DFT results

compound  symmetry  case  theory  remark  result
(100)-oriented ordered Sn0.5Ge0.5O2 surface  Cmmm  thickness t = 9.7 Å  PBE  doubtful: it includes the strain energy of another functional's geometry  surface energy 1.05 J/m2
ordered W0.25Mo0.75Te0.25SSe0.75  Pm  -  rev-vdW-DF2  -  volume 19.9 Å³/atom
MoSSe  P-3m1  sheet, 3 layers  vdW-DF-cx  doubtful  electron affinity 4.56 eV
(110)-oriented Pd5Ti3 surface  P4/mmm  thickness t = 9.3 Å  PBE  -  surface energy 1.49 J/m2